Simulation summary

trigonal Fr₂KI₃ (space group #164)
functional: r²SCAN shifted to the HSE06 gap + spin-orbit coupling
refractive index at long wavelengths: 1.73
electronic permittivity: 3.01
refractive index at 589 nm: 1.77
birefringence at long wavelengths: 0.010
birefringence at 589 nm: 0.012
Abbe number: 25

VFeIr6 (space group P4/mmm)
functional: r2SCAN meta-GGA
remark: metallic, and in good metals electrons carry most of the heat
bulk over shear modulus: 1.68
longitudinal sound speed: 5.55 km/s
transverse sound speed: 3.20 km/s
mean sound speed: 3.55 km/s
Debye temperature: 441 K
minimum lattice thermal conductivity: 1.2 W/(m K)